Crystal; Space group; Case; Method; Work function [eV]; experiment
CrTiAs2(10-10) surface; P-3m1; As termination above Ti; r²SCAN; 5.04; -
IrCo5(20-1) surface; C2/m; Co termination above Co and Co; r²SCAN; 4.83; -
SnZnCa(10-10) surface; P63mc; 2 Ca termination above ZnSn; r²SCAN; 2.28; -
Bi2Pd4Zr3Sb2(101) surface; I-42m; Bi termination above Pd; r²SCAN; 4.30; -
Fe5CoGe6; P2/m; (001) surface, ending in half a plane of FeGe over Ge and 2 Fe; r²SCAN; 4.54; -
InMn3C(100) surface; Pm-3m; MnIn termination above Mn2C; r²SCAN; 4.18; -
V3C2(10-10) surface; R-3c; V3C2 termination above V3C2; r²SCAN; 3.84; -
Sc3SeS2(011) surface; Immm; Se termination above Sc; r²SCAN; 4.39; -
LaPtGe; I41md; (101) surface, ending in half a plane of La over La and Ge; r²SCAN; 2.26; -
Ir3RhNb4(001) surface; Pmmm; NbRh termination above NbIr; r²SCAN; 4.33; -
Ga4Ti5(10-11) surface; P63/mcm; Ga termination above Ti and Ga; r²SCAN; 4.20; -
spinel Rh2FeS4(110) surface; -; FeRhS2 termination above S; r²SCAN; 5.38; -
MgSc2O(0001) surface; R-3m; Sc termination above O; r²SCAN; 4.34; -
ZrCuSiAs; P4/nmm; (100) surface, ending in ZrCuSiAs over ZrCuSiAs; r²SCAN; 4.48; -
Pd7Tb3P4(001) surface; C2/m; a half-occupied layer of Pd termination above Pd and Tb; r²SCAN; 3.76; -
beta-Sr2GeN2(010) surface; -; Sr termination above N; r²SCAN; 1.32; -
SrNi2Rh3; P6/mmm; (10-11) surface, ending in Ni over Rh; r²SCAN; 4.16; -
Ga2Sc6CO(100) surface; P4/mmm; Sc4CO termination above Sc2Ga2; r²SCAN; 3.42; -
CuAg2YF8(001) surface; P-1; 0.5 Ag (out of AgF) termination above F, F, Y, F, F, AgF and F; r²SCAN; 6.99; -
Ga3Ti2Zr3(10-10) surface; P63/mcm; Zr termination above Ti; r²SCAN; 3.30; -
KV4O8; I4/m; (110) surface, ending in half a plane of K over O; r²SCAN; 3.30; -
Ga2PtBa(001) surface; Cmcm; Ga termination above BaPt; r²SCAN; 3.36; -
Cr5B3(101) surface; I4/mcm; a half-occupied layer of B termination above Cr, B and Cr; r²SCAN; 4.62; Cr5B3 (I4/mcm): work function 2.72 eV (extrapolated to 0 K from linear high-temperature dependence)
Cu2AgSbTe4(112) surface; I-42m; 2 Te termination above 2 Te and AgCu2Sb; r²SCAN+rVV10; 5.49; -
EuSi2; I41/amd; (001) surface, ending in half a plane of Eu over Si; r²SCAN; 2.61; -
Ir3Cr(110) surface; Pm-3m; a half-occupied layer of CrIr termination above 2 Ir; r²SCAN; 4.62; -
Cu2ScYAs4(100) surface; P4mm; YCuAs2 termination above ScCuAs2; r²SCAN; 3.96; -
In2Rh2Ca(110) surface; P4/mbm; a half-occupied layer of Ca termination above RhIn; r²SCAN; 2.61; -
MgZr2Ti; P4/mmm; (100) surface, ending in MgTi over 2 Zr; r²SCAN; 3.56; -
SrGaGeH; P3m1; (01-11) surface, ending in H over Ge; r²SCAN; 3.87; -
erlichmanite (osmium disulfide); -; (111) slab, 3 S termination above S; r²SCAN; 5.71; -
Zn5RuSc6(010) surface; Cmmm; Sc2Zn2 termination above Sc2RuZn; r²SCAN; 3.88; -